Computed values

| formula | system | functional | remark | E − E(AbBcA BcAaB) [meV per unit cell] | vertical distance between the nearest atomic planes of adjacent layers [Å] |
|---|---|---|---|---|---|
| bilayer of α-In2Se3-type Ga2Te3 (fourfold side up) on α-In2Se3-type Ga2Te3 (fourfold side down) in AbBcA AbCcA stacking | registry given bottom first, anions in caps | r²SCAN+rVV10 | not checked against measurements; a layer's own planes slip at some shifts, so it may keep its form only by symmetry | 109.41 | 4.200 |